Calculated properties

BiSnInMg, (110)-cut slab, about 7 Å thick (on the ordered crystal's own axes), with Pb for the outermost In by HSE03 → work function 3.97 eV
beta-BiCsS$_2$ [P2$_1$/c, #14], (001) slab, 10.8 Å film by HSE12s → theoretical band-gap energy 2.58 eV; vs measured: bulk BiCsS2 (β, CsSbS2 type, P21/c): band gap 1.43 eV
rhombohedral Au$_2$MgCa [R$\bar{3}$m, #166] by DFT (PBEsol) (remark: without LO-TO splitting) → highest-frequency Γ mode without LO–TO splitting 259 cm-1
NbMnAs [P-62m], (10-10) surface, 5.6 Å film by PBEsol+DMFT (remark: not the ground state) → theoretical band-gap energy 0.00 eV
orthorhombic AgYSrSSe$_2$ [Cmcm, #63], (110) slab, 7.8 Å film by PET-OMat-S+D3(BJ) (machine-learned potential) → E$_{surf}$ 0.87 J/m²
Zr3Zn4Se [I4/mcm], P substituting for Se, 1 in 4 by r2SCAN meta-GGA → electronic DOS in a window of about ±0.4 eV centered on the Fermi energy 0.465 states/eV per atom
monoclinic Sc$_5$Y$_3$N$_8$ [Cm, #8] by HSE06 hybrid DFT → theoretical largest spacing between adjacent energy levels near the Fermi level 0.944 eV, theoretical gap between the highest occupied and lowest unoccupied levels 0.944 eV
cubic IrAsTe [P2$_1$3, #198], (001) slab, 15.4 Å film by HISS (remark: doubtful: it includes the strain energy of another functional's geometry) → E$_{surf}$ 1.31 J/m²
cubic NiPt$_7$ [Fm$\bar{3}$m, #225], Co$_\text{Ni}$ center, 1 in 4 by r2SCAN meta-GGA (remark: doubtful) → total spin magnetic moment of the cell 11.99 μ_B
orthorhombic Mo$_3$Nb$_2$Ta [Pmma, #51], (100) slab, 9.1 Å film by r2SCAN meta-GGA (remark: doubtful) → electronic DOS in a window of about ±0.2 eV centered on the Fermi energy 0.846 states/eV per atom
LaAuGa5 [P4/mmm], neutral La-on-Ga antisite (12-fold site), 28-atom cell by mBEEF → electronic DOS in a window of about ±0.4 eV centered on the Fermi energy 0.385 states/eV per atom
Zr4N5 [I4/m] by OFR2 → electronic DOS in a window of about ±0.2 eV centered on the Fermi energy 0.198 states/eV per atom
trigonal InAgTe$_2$ [P3m1, #156], (11$\bar{2}$0) slab, 4.6 Å film by DFT (PBEsol) → theoretical band-gap energy 1.66 eV; vs measured: bulk InAgTe2 (chalcopyrite, I-42d): band gap 0.97 eV (300 K)
cubic SnNiRhHf [F$\bar{4}$3m, #216], Hf$_\text{Ni}^{×}$ center, 32-atom cell, from the pure elements by rMS-RPBEl (remark: doubtful: it includes the strain energy of another functional's geometry) → defect formation enthalpy ΔH$_f$ 1.08 eV
trigonal Zn$_8$IrMg$_3$ [P3m1, #156], Zn$_\text{Mg}^{×}$ center (next to 1 Ir, 3 Mg and 12 Zn), 36-atom cell by DFT (PBEsol) → electronic DOS in a window of about ±0.4 eV centered on the Fermi energy 0.272 states/eV per atom
trigonal Sn$_6$CuAu$_2$Ni$_3$ [P$\bar{3}$1m, #162] by DFT (PBEsol) → compression modulus 113 GPa